DFT results

molybdenum tin carbide (Mo2SnC) (#160)
functional: GAM
average DOS within approximately ±0.2 eV of the Fermi level: 0.714 states/eV per atom
Fermi-surface average of vF: 4.004 10⁵ m/s

Zr2GeAsTe2 (#115)
functional: HSE06+D3(BJ)
average DOS within approximately ±0.2 eV of the Fermi level: 0.236 states/eV per atom

In-Ta-Bi compound InTa3Bi5 (#191), -2% equibiaxial strain in (10-10)
functional: MGGAC
average DOS within approximately ±0.2 eV of the Fermi level: 0.517 states/eV per atom

TiRu2MoN4 (P-3m1), on the lattice of CrRu2MoN4
functional: r2SCAN
average DOS within approximately ±0.2 eV of the Fermi level: 0.739 states/eV per atom

GeSnC (#164)
functional: LDA
average DOS within approximately ±0.2 eV of the Fermi level: 0.142 states/eV per atom

Ti-Zn-Sn compound Ti6ZnSn (#123), +1.5% equibiaxial strain in (001)
functional: SOGGA
average DOS within approximately ±0.2 eV of the Fermi level: 1.154 states/eV per atom

Ti2Mo3 (R-3m), on the lattice of V2Mo3
functional: r2SCAN+SOC
average DOS within approximately ±0.2 eV of the Fermi level: 0.828 states/eV per atom

calcium indium oxide (Ca6In2O) (#225)
functional: HSE06
average DOS within approximately ±0.2 eV of the Fermi level: 0.892 states/eV per atom
elastic stiffness coefficient c11: 9.28 GPa
elastic stiffness coefficient c12: 48.94 GPa
elastic stiffness coefficient c44: 35.90 GPa

Au4MnSe4 (I-42m)
functional: AM05
average DOS within approximately ±0.2 eV of the Fermi level: 0.459 states/eV per atom
degree of spin polarisation around EF: 40.03 %
max. atomic spin moment ms: 3.796 Bohr magnetons

TmTlTe2 (R-3m)
functional: LDA+U
remark: not the ground state
average DOS within approximately ±0.2 eV of the Fermi level: 1.104 states/eV per atom
Fermi-surface average of vF: 2.222 10⁵ m/s
degree of spin polarisation around EF: -52.83 %
max. atomic spin moment ms: 1.227 Bohr magnetons

Co-Pt compound Co3Pt5 (#123)
functional: r2SCAN
average DOS within approximately ±0.2 eV of the Fermi level: 0.736 states/eV per atom
degree of spin polarisation around EF: -54.74 %
max. atomic spin moment ms: 2.223 Bohr magnetons

platinum nickel silicide (Pt2NiSi3) (#160)
functional: r2SCAN
average DOS within approximately ±0.2 eV of the Fermi level: 0.369 states/eV per atom